DD-PBE0 on HSE06 geometries run on monoclinic HfO2, niobium-on-hafnium substitution adjacent to a tin-on-hafnium substitution, charge 0, spin 1/2, about C1 symmetry, nucleus: O with 1 Nb at 1.98 Å, 1 Hf at 2.09 Å and 1 Sn at 2.12 Å, 1.98 Å from the atom with the most spin finished: isotropic ¹⁷O HFCC = 3.99 MHz, anisotropic ¹⁷O hyperfine coupling constant b (A∥ = a + 2b) = 1.67 MHz, N↑ − N↓ in the atom's Voronoi cell = 0.017 electrons
r2SCAN on HSE06 geometries run on bixbyite In2O3, fluorine-on-oxygen substitution adjacent to a zinc-on-indium substitution, charge +1, spin 1/2, on the In site with 6 O at a mean 2.19 Å, about C1 symmetry, nucleus: O with 1 Zn at 2.05 Å and 3 In at 2.24 to 2.39 Å, 2.57 Å from the atom with the most spin (remark: in a test radical the isotropic part was over 25% off the all-electron value) finished: isotropic ¹⁷O HFCC = -59.0 MHz, anisotropic ¹⁷O hyperfine coupling constant b (A∥ = a + 2b) = -55.6 MHz
HSE06 hybrid DFT run on MgO, gallium-on-magnesium substitution adjacent to a missing magnesium atom, charge 0, spin 1/2, about Cs symmetry, nucleus: O with 6 Mg at 2.08 to 2.14 Å, 2.94 Å from the atom with the most spin, mean of 2 alike (remark: HSE06, which gave the structure, may spread the hole too far) finished: isotropic ¹⁷O HFCC = -2.13 MHz, anisotropic ¹⁷O hyperfine coupling constant b (A∥ = a + 2b) = -4.88 MHz, ¹⁷O NQCC = -0.68 MHz, η_EFG = 0.59, N↑ − N↓ in the atom's Voronoi cell = 0.027 electrons, local s-channel spin population (PAW-sphere projection) = 0.001 electrons
r2SCAN on HSE06 geometries run on α-Al2O3 (space group R-3c), ruthenium-on-aluminum substitution, charge +1, spin 1, about C1 symmetry, nucleus: O with 3 Al at 1.88 to 2.05 Å and 1 Ru at 1.99 Å, 1.99 Å from the atom with the most spin (remark: in a test radical the isotropic part was over 25% off the all-electron value) finished: isotropic ¹⁷O HFCC = -3.11 MHz, anisotropic ¹⁷O hyperfine coupling constant b (A∥ = a + 2b) = -3.84 MHz